{"formula": "monoclinic HfO2", "sg": "P21/c", "case": "Y on Hf's site next to Zr on Hf's site, charge -1, atom: Zr with 7 O at 1.99 to 2.27 Å, part of the defect", "xc": "PBEsol ΔSCF on r²SCAN geometries", "remark": "such values missed their lab check, which had only other elements", "Zr 3d core-level binding energy shift relative to substitutional Zr on the Hf site in charge state 0 [eV]": -0.31}
{"formula": "m-zirconium(IV) oxide", "case": "F incorporated on the O sublattice adjacent to Ga incorporated on the Zr sublattice (F_O–Ga_Zr), charge 0, on the O site with 3 Zr at 2.05 to 2.16 Å, atom: Zr with 6 O at 2.04 to 2.25 Å and 1 F at 2.19 Å, 2.2 Å from the defect", "xc": "PBEsol ΔSCF on r²SCAN geometries", "remark": "such values missed their lab check, which had only other elements", "Zr 3d core-level binding energy shift from the defect-free crystal [eV]": 0.26}
{"formula": "orthorhombic Hf0.5Zr0.5O2(100) slab supported on non-crystalline SiO2", "case": "Zr atom (bonded to 1 H at 2.03 Å and 6 O at 2.07 to 2.50 Å; bonded to the added H; 1.4 Å into the orthorhombic Hf0.5Zr0.5O2 from the interface) at an O vacancy with added 2 H (charge +2; 0.7 Å into the amorphous SiO2 from the interface) in a stack", "xc": "r²SCAN ΔSCF on HSE06 geometries", "remark": "atoms' shifts narrowly missed their lab check; one small model of the interface; the alloy is an ordered stand-in; includes a wider rearrangement of the stack", "Zr 3d core-level shift from the average line within undefected orthorhombic-phase Hf0.5Zr0.5O2 [eV]": 0.75}
{"formula": "orthorhombic Hf0.5Zr0.5O2 between TiN(111) electrodes", "case": "Zr atom (bonded to 4 O at 2.08 to 2.35 Å and 1 Ti at 3.72 Å; 1.9 Å from the defect's centre; 2.8 Å into the orthorhombic Hf0.5Zr0.5O2 from the electrode's outer plane that the polarization points towards) at an O vacancy (4.4 Å into the orthorhombic Hf0.5Zr0.5O2 from the electrode's outer plane that the polarization points towards) in a stack", "xc": "r²SCAN ΔSCF", "remark": "atoms' shifts narrowly missed their lab check; one small model of the interface; the stack's own moments are left out; without the defect, a final state screened by an electron from the metal, up to 1 eV under the poorly screened one; a final state screened by an electron from the metal, up to 1 eV under the poorly screened one", "Zr 3d core-level shift relative to the same atom in the defect-free structure [eV]": -0.41}